1. Ge/Si0.46875Ge0.53125, pseudomorphic on Ge(110): HSE06 with spin–orbit coupling conduction band discontinuity ΔEc (positive if higher in Si0.46875Ge0.53125) -0.117 eV, valence band discontinuity ΔEv (positive if higher in Ge) 0.298 eV, calculated bandgap of Ge 0.716 eV, calculated bandgap of Si0.46875Ge0.53125 0.897 eV
2. cubic K2SiF6(111)/hexagonal InGaO3(0001) interface: r²SCAN+rVV10 work of interfacial separation 0.171 J m-2, smallest cross-interface atomic separation 2.74 Å, potential step due to the interface dipole -0.345 eV
3. tetragonal Nb5Te4(100)/tetragonal La2O2Te(103) interface: r²SCAN+rVV10 (remark: this method failed a lab check: work of separation) work of interfacial separation 0.248 J m-2
4. orthorhombic Zr3N4(101)/tetragonal SnO2(100) interface: r²SCAN+rVV10 work of interfacial separation 1.93 J m-2, smallest cross-interface atomic separation 2.00 Å, potential step due to the interface dipole -1.23 eV
5. hexagonal NbSe2(0001)/hexagonal Pt2Si3(0001) interface, coincidence cell 2: r²SCAN+rVV10 work of interfacial separation 1.13 J m-2, smallest cross-interface atomic separation 2.64 Å, work function of NbSe2 minus that of Pt2Si3 1.06 eV
6. Fm-3m SrO(100) on F-43m ScNiBi(110): r²SCAN+rVV10 work of interfacial separation 0.861 J m-2, smallest cross-interface atomic separation 2.01 Å, potential step due to the interface dipole -2.48 eV
7. Al0.8125Ga0.1875N/Al0.5Ga0.5N, pseudomorphic on AlN(0001): HSE06 with spin–orbit coupling conduction band discontinuity ΔEc (positive if higher in Al0.5Ga0.5N) -0.449 eV, calculated bandgap of Al0.8125Ga0.1875N 5.18 eV, calculated bandgap of Al0.5Ga0.5N 4.37 eV
8. orthorhombic Bi2TeO5(100)/cubic GaAs(100) interface, coincidence cell 2: r²SCAN+rVV10 work of interfacial separation 0.635 J m-2, smallest cross-interface atomic separation 1.95 Å, potential step due to the interface dipole -1.18 eV
9. NiCuAl in P3m1, trigonal: r2SCAN atomic volume 11.7 A^3/atom
10. PrOs2Si2 in I4/mmm: r2SCAN density ρ 10.90 g/cm3, signed distance to the hull of all other phases (positive above) -92 meV/atom, total DOS at the Fermi energy 0.46 per eV per atom
11. C15 YRh2(110) contact on cubic Cs2PtCl6(110): r²SCAN+rVV10 with HSE06 band edges (remark: this method failed a lab check: a barrier's change between two metals on one substrate) Schottky barrier to the conduction band 0.415 eV, Schottky barrier to the valence band 2.74 eV
12. trigonal IrGe4(0001)/hexagonal V2AlC(0001) interface: r²SCAN+rVV10 work of interfacial separation 4.20 J m-2, smallest cross-interface atomic separation 2.41 Å, work function of IrGe4 minus that of V2AlC -0.267 eV